Computed values

Ce2Zn5Pb (Cmcm, #63) by DFT-r2SCAN → absorption of a small sphere in water (400 to 700 nm) 14 μm²/μm³, absorption of a small sphere in water (700 to 1350 nm) 4.9 μm²/μm³
Ca3MgGa (Pm-3m) by DFT-r2SCAN → plasma frequency 3.29 eV, rms Fermi velocity 4.44 ×10⁵ m/s, resistivity times mean free path 22.0 ×10⁻¹⁶ Ω m²